ScAuAl (space group Pnma)
functional: DFT (r2SCAN)
V/N: 18.5 Å³ per atom

La2Co3RuGe4 (space group P-4m2)
functional: DFT (r2SCAN)
V/N: 17.7 Å³ per atom

Sc4RuPt3 (space group I4/mmm)
functional: DFT (r2SCAN)
V/N: 17.3 Å³ per atom

Ca2YSbO6 (space group R3)
functional: DFT (r2SCAN)
V/N: 13.5 Å³ per atom

SrMg3 (space group Fm-3m)
functional: DFT (r2SCAN)
V/N: 28.3 Å³ per atom

Sc3Nb2C4 (space group C2/m)
functional: DFT (r2SCAN)
V/N: 13.6 Å³ per atom

Ba2Ca2Mg (space group I4/mmm)
functional: DFT (r2SCAN)
V/N: 47.2 Å³ per atom

ordered Cr2Se1.5S1.5 (space group R3)
functional: DFT (r2SCAN)
V/N: 18.7 Å³ per atom